Computed values

reaction of the SiGe model cluster GeH(SiH₃)₂-SiH₃ with HF₂⁻ and NH₄⁺ in water that breaks the Ge–Si bond, 3 additional explicit water molecules, 1 M preassociated etchant, direct pathway without adduct formation
functional: LC-ωPBE-D3(BJ)/SMD//B3LYP-D4
remark: this method missed its lab check; ωB97M-V's barriers for Ge and SiGe are far above those from measured etch rates
Gibbs free energy of activation ΔG‡ at 25 °C for the greatest climb from the reactants or any previously reached minimum: 186.0 kJ/mol
log10(k_Eyring/s⁻¹) per bond at 25 °C with 1 mol/L pre-associated etchant: -19.8

H₃PO₄ attack on a Si(OH)₂F-OSi(OH)₃ cluster representing SiO₂ with Si–O bond rupture in aqueous medium, 6 extra explicit H2O, [etchant] = 1 M, associative alternative to the lowest pathway found
functional: r2SCAN-D4/SMD//B3LYP-D4
remark: this method missed its lab check
Gibbs free energy of activation ΔG‡ at 25 °C for the greatest climb from the reactants or any previously reached minimum: 52.8 kJ/mol

the aqueous cleavage of the Ge-Ge bond of Ge(GeH3)(OH)2-GeH3 (a cluster model of germanium) by HF, 4 further explicit waters, etchant at 1 mol/L, associative path
functional: PBE0-D3(BJ)/SMD//B3LYP-D4
remark: this method missed its lab check; ωB97M-V's barriers for Ge and SiGe are far above those from measured etch rates
Gibbs free energy of activation ΔG‡ at 25 °C for the greatest climb from the reactants or any previously reached minimum: 129.4 kJ/mol
log₁₀(k_TST/s⁻¹) per bond (25 °C, [etchant] = 1 M): -9.9

neutral Ge–Si bond hydrolysis in Ge(SiH₃)(OH)₂–SiH₃ (SiGe cluster model) in water, 2 further explicit waters, in pure water, a second alternative to the lowest path found, direct path with no adduct
functional: ωB97M-V/SMD//B3LYP-D4
remark: this method missed its lab check; ωB97M-V's barriers for Ge and SiGe are far above those from measured etch rates
Gibbs free energy of activation ΔG‡ at 25 °C for the greatest climb from the reactants or any previously reached minimum: 165.4 kJ/mol

wet-etch step in which aqueous HF₂⁻ breaks the Ge-H bond of SiGe (modeled as the cluster Ge(GeH₃)(SiH₃)₂-H), reactants plus 3 explicit H2O, etchant conc. 1 M, direct non-adduct route
functional: PBE0-D3(BJ)/SMD//B3LYP-D4
remark: this method missed its lab check; ωB97M-V's barriers for Ge and SiGe are far above those from measured etch rates
Gibbs free energy of activation ΔG‡ at 25 °C for the greatest climb from the reactants or any previously reached minimum: 139.0 kJ/mol
log₁₀(k_TST/s⁻¹) per bond (25 °C, [etchant] = 1 M): -11.6

neutral In–As bond hydrolysis in In(OH)₂(H₂O)–AsH₂ (InAs cluster model) in water, no explicit water beyond the model, etchant concentration 1 mol·L⁻¹, hydrolysis mechanism
functional: r2SCAN-D4/SMD//B3LYP-D4
remark: this method missed its lab check; the metal has fewer neighbors than in many solids, so may react far more easily than its film; the metal may hold too few waters; ωB97M-V's barriers on metals are below measured ones
Gibbs free energy of activation ΔG‡ at 25 °C for the greatest climb from the reactants or any previously reached minimum: 98.5 kJ/mol
log10 of the per-bond transition state theory rate in s⁻¹ at 25 °C in pure H2O: -4.5

tin silicate model compound SiF₃-OSn(OH)₃ undergoing Si–O cleavage by HF combined with H₃O⁺ in aqueous medium, 3 more waters included explicitly, 1 mol dm⁻³ etchant with its components already associated, proceeds associatively
functional: r2SCAN-D4/SMD//B3LYP-D4
remark: this method missed its lab check; the metal has fewer neighbors than in many solids, so may react far more easily than its film; the metal may hold too few waters; forms with a further bridge, which can be much lower, were left out
Gibbs free energy of activation ΔG‡ at 25 °C for the greatest climb from the reactants or any previously reached minimum: 30.6 kJ/mol
log10(k_Eyring/s⁻¹) per bond at 25 °C with 1 mol/L pre-associated etchant: 7.4

aqueous cleavage of the Si-Sb bond of SiF3-SbH2 (a cluster model of antimony-doped silicon) by HF, 3 additional explicit water molecules, 1 M etchant, associative mechanism
functional: DLPNO-CCSD(T)/CBS//B3LYP-D4 plus ωB97M-V/SMD solvation
remark: this method missed its lab check
Gibbs free energy of activation ΔG‡ at 25 °C for the greatest climb from the reactants or any previously reached minimum: 76.5 kJ/mol
log₁₀(k_TST/s⁻¹) per bond (25 °C, [etchant] = 1 M): -0.6

the aqueous cleavage of the Ge-Ge bond of GeH2(GeH3)-GeH3 (a cluster model of germanium) by HF2⁻, 1 further explicit water, etchant at 1 mol/L, direct path with no adduct
functional: LC-ωPBE-D3(BJ)/SMD//B3LYP-D4
remark: this method missed its lab check; a lower path may exist; with so few waters the barrier may be far off; ωB97M-V's barriers for Ge and SiGe are far above those from measured etch rates
Gibbs free energy of activation ΔG‡ at 25 °C for the greatest climb from the reactants or any previously reached minimum: 160.3 kJ/mol
log₁₀(k_TST/s⁻¹) per bond (25 °C, [etchant] = 1 M): -15.3

the aqueous cleavage of the Zn-Se bond of Zn(OH)(H2O)2-SeH (a cluster model of ZnSe) by HBr, 3 further explicit waters, etchant at 1 mol/L, its parts already together, a path on which the metal first binds the new group
functional: r2SCAN-D4/SMD//B3LYP-D4
remark: this method missed its lab check; the metal has fewer neighbors than in many solids, so may react far more easily than its film; the metal may hold too few waters; ωB97M-V's barriers on metals are below measured ones
Gibbs free energy of activation ΔG‡ at 25 °C for the greatest climb from the reactants or any previously reached minimum: 52.9 kJ/mol
log10(k_Eyring/s⁻¹) per bond at 25 °C with 1 mol/L pre-associated etchant: 3.5

aqueous-phase silicon–nitrogen bond scission by two HF in silicon nitride modeled as the Si(NH₂)F₂-NHSiH₃ cluster, 3 more waters included explicitly, 1 mol dm⁻³ etchant with its components already associated, proceeds associatively
functional: PBE0-D3(BJ)/SMD//B3LYP-D4
remark: this method missed its lab check; probably overstates the barrier, as another protonated group would leave first; rough, as its top isn't a saddle; ωB97M-V's Si-N barriers are far below those from measured etch rates
Gibbs free energy of activation ΔG‡ at 25 °C for the greatest climb from the reactants or any previously reached minimum: 48.1 kJ/mol
log10(k_Eyring/s⁻¹) per bond at 25 °C with 1 mol/L pre-associated etchant: 4.4

Si-Si oxidation step for Si in NH₃/H₂O₂/H2O solution (cluster model: SiH₂(OH)-SiH₃), 3 extra explicit H2O, preassociated etchant at 1 mol/L, multistep oxidation
functional: LC-ωPBE-D3(BJ)/SMD//B3LYP-D4
remark: this method missed its lab check
Gibbs free energy of activation ΔG‡ at 25 °C for the greatest climb from the reactants or any previously reached minimum: 71.2 kJ/mol
log10(k_Eyring/s⁻¹) per bond at 25 °C with 1 mol/L pre-associated etchant: 0.3